Simulation summary

The (010) surface plane of Ta1 W3 (space group #71) (film 4.5 angstroms in thickness) was studied in HSE (remark: doubtful: it includes the strain energy of another functional's geometry), where its specific surface energy equals 3.5 J m-2.